Computed values

crystal, case, functional, remark, result
free-standing (001) slab of monoclinic (P21/c) HfO2 with 6 cation layers, "2×1 cell, bare, doped with 1 Si for Hf per 53 Å² cell, dopants in the middle layers", r2SCAN+rVV10, not checked against measurements, mean effective co-ordination number of silicon 4.9; mean Si bond distance 1.773 angstrom; average Bader effective charge of Si 3.20 e; mean Δ(bond vector) far from dopants 0.05 angstrom
aqueous [In(C2O4)(H2O)4]⁺, "octahedral, singlet, ligand bound by 2 carboxyl O; ligand, in any protonation state: oxalate", B3LYP-D4/C-PCM with 12 explicit outer waters, -, "average In–O bond distance for coordinated carboxy groups 2.183 angstrom; mean bond length ⟨In–Ow⟩ 2.195 angstrom; hydrogen-bond number NHB (donor: solute, acceptor: outer waters) 8; number of hydrogen bonds donated to the solute by outer-shell water molecules 5"
Si(111) with every atop Si site capped by one H atom, "ordered monolayer of the alkene C12H7F17 (Si-H* + R-CH=CH2 → Si-CH2CH2R*, R = 1H,1H,2H,2H-perfluorodecyl), 2.23 molecules per nm², 2 per cell", rev-vdW-DF2, not checked against measurements, reaction energy per molecule relative to the uncoated surface and gas-phase molecules (negative = favorable) -2.07 eV; monolayer formation energy per unit area from the uncoated surface and the gas (negative if favourable) -4.6 eV/nm²
gas-phase dissociative electron attachment e⁻ + iPr-fmd → CH3CHNCHNCH(CH3)2 + CH3⁻, "parent molecule: the neutral radical of the N,N'-diisopropylformamidinato ligand", ωB97M-V//ωB97X-D3(BJ), not checked against measurements, thermochemical onset at 0 K 1.05 eV
amorphous 1:1:4 indium-gallium-zinc oxide, "In atom (bonded to 5 O; 2.66 Å from the defect) at an O vacancy holding two H (charge +2; as one H on metal and a hydroxyl; the missing O was bonded to 1 In and 3 Zn; nearest metals Zn at 1.9 Å, Zn at 2.0 Å, Zn at 2.4 Å, In at 2.6 Å and Ga at 3.1 Å)", HSE06 on r2SCAN geometries, "such values missed their lab check, which had only other elements; a learned potential made the glass", ¹¹⁵In C_Q 164 MHz
the reaction Ti(NH2)Cl* → Ti(NH)Cl* + H* on N/Ti-terminated TiN(100), -, optB88-vdW//rev-vdW-DF2, "the same calculation in rev-vdW-DF2 missed its lab check; the barrier may be too low, as DFT didn't follow the whole path", "intrinsic activation energy of the surface step, from the adsorbed reactant 0.83 eV"
elementary step CH3CHCH2N(CH3)CH3* → CH3CHCHN(CH3)CH3* + H* at the Ni/Si-terminated (111) surface of NiSi, -, rev-vdW-DF2, not checked against measurements, ΔE_rxn (species adsorbed separately) -0.13 eV
otherwise clean In0.5Ga0.5As(110) surface, "reaction CH3* + H* → CH4(g) (recombinative desorption) at two bonded surface atoms (Ga-CH3 and As-H), 1.46 nm² cell", HSE06-D3(BJ)//r2SCAN+rVV10, not checked against measurements; one random arrangement of the alloy, reaction energy with products at infinite separation -0.16 eV; energy of reaction to the adsorbed products (desorption not included) -0.38 eV; desorption energy of the gaseous product 0.22 eV